Calculated properties

Crystal & Method & Remark & Zero-point correction to the translocation barrier relative to the initial adsorption site [eV] \\
\hline
one S atom on free-standing single-layer 1H-WSe2 with an opposite-face Se divacancy of minimal separation & r²SCAN+rVV10 & bonds of the sheet break open; only between two bound sites, not for getting free; assumes that the spin changes freely; leaving the opening costs more & -0.01 \\